Within optB88-vdW//r²SCAN+rVV10, Hf(NO3)4 adsorbed on a full inhibitor layer of bis(dimethylamino)dimethylsilane (bound by SiMe2(NMe2)2 + H* → SiC4H12N* + C2H7N; 1.7 per nm²) on a-HfO2 slab with 6.7 surface OH per nm² (1.19 nm² cell) (remark: not checked against measurements; one patch of a glass that a learned potential made) is found to have an adsorption energy of the intact molecule, negative when bound of -0.80 eV.
Within r²SCAN+rVV10, bis(ethylcyclopentadienyl)ruthenium adsorbed on a full inhibitor layer of iodoethane (bound by EtI → C2H5* + I*; 1.7 per nm²), less one molecule per cell, on bare TiN(100) (1.78 nm² cell) (remark: not checked against measurements) is found to have an adsorption energy of the intact molecule, negative when bound of -1.54 eV.